Calculations on reacted WF6 (split into F5W (on In and O) and F (on In)) on pristine bixbyite-type In2O3(111) (coverage 0.56 per nm²) with r2SCAN on r2SCAN+rVV10 geometries (remark: other products may be lower) yield a shift of the vacuum level by the adsorbate (relative to the adsorbate-free surface) of 0.42 eV. With HSE06 ΔSCF on r2SCAN geometries, we obtain for the complex formed by a C atom occupying an O lattice site and a Li atom occupying a Ga lattice site in beta-Ga2O3 in C2/m (charge +2, on the O site with 3 Ga at 1.84 to 1.94 Å, the O site with 4 Ga at 1.87 to 2.07 Å and the Ga site with 6 O at 1.94 to 2.08 Å, atom: C with 2 O at 1.29 to 1.30 Å, 1 Ga at 2.12 Å and 1 Li at 2.39 Å, part of the defect) (remark: such values missed their lab check) a core-level C 1s binding-energy shift (relative to interstitial C at charge +4) of -3.30 eV. Calculations on Mn interface diffusion at the Ru(0001) ∥ TiN(111) CSL interface (Ti termination) (matched at 16:13 surface cells, rotated by 13.9°, TiN strained by 0.3% and 0.3%) with RPBE (remark: the same calculation in r2SCAN missed its lab check; an idealized interface) yield a migration barrier of the pair of substitutional Mn and a vacancy on Ru sites (along [2-1-10]) of 2.26 eV, a migration barrier of the pair of substitutional Mn and a vacancy on Ru sites (along [01-10]) of 2.26 eV, a migration barrier of the Mn interstitial or interstitialcy (along [2-1-10]) of 1.39 eV and a migration barrier of the Mn interstitial or interstitialcy (along [01-10]) of 1.39 eV. Calculations on O diffusion along the coincidence interface of Rh(111) with Si-terminated 3C-SiC(111) (matched at 4:3 surface cells, rotated by 30°, SiC strained by 0.7% and 0.7%) with PBEsol (remark: the same calculation in r2SCAN missed its lab check; an idealized interface) yield an energy of the substitutional O above the most stable state of O there of 0.00 eV and an energy of the interstitial O above the most stable state of O there of 0.01 eV.